With DFT-PBEsol, we obtain for the (11-20) facet of NbCoGe (P6_3mc, #186) (8.0 Å slab) a workfunction of 4.60 eV.
Calculations on Pb2CdSnSe4 (R3m) with DFT-PBEsol yield a c44 of 30.46 GPa, a Poisson's ratio νH in the Hill approximation of 0.320, a longitudinal wave velocity of the polycrystalline aggregate of 3.445 km s⁻¹, a transverse sound velocity vt of the polycrystalline aggregate of 1.774 km s⁻¹ and a ΘD (elastic) of 198.9 K.
Calculations on NdRh2P2 (P4/nmm) with DFT-HSE06 yield a calculated band-gap energy of 0.00 eV.
With r²SCAN0, we obtain for Zn5Cd3Hg2Se2Te8 (Pm, #6) a calculated band-gap energy of 1.77 eV.
Calculations on ZrTi4NbN6 (P2/m) with DFT-r2SCAN yield an electronic DOS in a window of about ±0.4 eV centered on the Fermi energy of 0.447 states/eV per atom.
With rSCAN, we obtain for TiW2Mn (P4/nmm, #129) an electronic DOS in a window of about ±0.4 eV centered on the Fermi energy of 0.581 states/eV per atom.
Calculations on ytterbium hexaboride (YbB6) (Pm-3m, #221) with DFT-r2SCAN yield a lattice constant a of 4.110 angstrom, a mass density of 5.692 g/cm^3, an average nearest-neighbor distance of 1.849 angstrom and a shortest nearest-neighbor distance of 1.653 angstrom. When it is measured, a = 4.13 Å (D2_1 (CaB6 type)) and the density is 5.538 g/cm³ (X-ray density, nominal MB6, X-ray lattice constants).
With DFT-PBEsol, we obtain for a neutral Ca-on-Mg antisite defect (CaMg) in CaMgIn (P31m, #157) (27-atom supercell) an electronic DOS in a window of about ±0.4 eV centered on the Fermi energy of 0.586 states/eV per atom.
Calculations on a Pb-for-Al substitution (PbAl) in Ca2Cu4Zn3Al (P-4m2, #115) (1/4 substitution) with HISS yield an electronic DOS in a window of about ±0.4 eV centered on the Fermi energy of 0.350 states/eV per atom.
With DFT-r2SCAN, we obtain for a Sb-for-Te substitution (SbTe) (site 2 of 3) in Cd3SeTe2 (P-4m2, #115) (1/8 substitution) a lattice constant a of 4.492 angstrom, a cell length c of 19.59 angstrom, a ⟨d⟩ from the doped site to its 4 NNs of 2.787 angstrom and a change in average atomic volume of -0.235 %.
With DFT-PBEsol, we obtain for the (101) surface of Rh3Si (I4/mcm) (10.8 Å film) a surface formation energy of 2.29 J m⁻².
Calculations on a neutral Ga-on-P antisite (site 3 of 3) in Ga8NP7 (R3) (32-atom cell) with DFT-HSE06 yield a calculated widest DOS gap near the Fermi level EF of 0.377 eV and a calculated occupied-unoccupied gap of 0.377 eV.